{"compound": "rock-salt PbS", "system": "(1 1 0) slab, 12.5 Å thick layer", "method": "hybrid DFT (HSE06)", "computed band gap [eV]": 1.60, "observed": "bulk PbS (Fm-3m): band gap 0.41 eV (direct)"}
{"compound": "rhombohedral SnSb2Te4", "space_group": "R-3m", "system": "free-standing 2D crystal, 1L", "method": "DFT-LDA", "computed direct band gap [eV]": 0.718}
{"compound": "orthorhombic CoFe", "space_group": "Cmmm", "system": "(1 0 0) slab, 5.6 Å thick layer", "method": "DFT (PBEsol)", "electronic DOS in a window of about ±0.2 eV centered on the Fermi energy [states/eV per atom]": 1.156, "degree of spin polarisation around E_F [%]": -60.50, "largest atomic spin magnetic moment [μB]": 2.894}
{"compound": "CoNi3B2", "space_group": "Fmm2", "method": "DFT-LDA", "magnetic moment per atom [Bohr magnetons per atom]": 0.09}
{"compound": "HfSeTe", "system": "free-standing 2D crystal", "method": "DFT (r2SCAN)", "remark": "doubtful", "work function Φ [eV]": 4.75}
{"compound": "rhombohedral ordered Sc0.5In0.5N", "space_group": "R-3m", "method": "PET-OMAD-S (machine-learned potential)", "E_f [eV per atom]": -0.94}
{"compound": "vulcanite (CuTe)", "system": "free-standing 2D crystal, 2-layer-thick film", "method": "PBE+D3(BJ)", "work function Φ [eV]": 4.40}
{"compound": "rhombohedral SnBiSbTe4", "space_group": "R3m", "system": "free-standing 2D crystal, 1L", "method": "hybrid DFT (HSE06)", "remark": "doubtful", "EA [eV]": 4.22}
{"compound": "hexagonal WCu5", "space_group": "P6_322", "method": "DFT (PBEsol)", "E_f [eV per atom]": 0.34}
{"compound": "monoclinic YSc3AlGaN6", "space_group": "C2", "method": "DFT (r2SCAN)", "hole effective mass m_h* harmonically averaged over directions [m_0]": 0.502, "formation energy referenced to the C2 phases of YSc4GaN6 and YAl4GaN6 [meV atom⁻¹]": 30.08}
{"compound": "orthorhombic HgSO4", "space_group": "Pmn2_1", "system": "(1 0 0) slab, 16.4 Å thick layer", "method": "HSEsol", "computed direct band gap [eV]": 3.594}
{"compound": "monoclinic Ca2Ti2MnO8", "space_group": "C2/m", "method": "hybrid DFT (HSE06)", "remark": "doubtful: it includes the strain energy of another functional's geometry", "formation energy referenced to the C2/m phases of Ca2Mn3O8 and Ca2Ti3O8 [meV atom⁻¹]": -6.543}